{"formula": "tetragonal ordered ZnSn0.5Si0.5As2 (101)", "sg": "I-4", "case": "terminated by Zn over As, from the bulk band edges", "xc": "HSE06", "EA [eV]": 3.85}
{"formula": "rhombohedral O15Rh5Sr6 (21-31)", "sg": "R32", "case": "terminated by O (out of RhO2) over Sr (out of SrO), a half-occupied layer of O, Rh, SrO, RhO, 2 O and RhO2, from the bulk band edges", "xc": "HSE06", "EA [eV]": 3.30}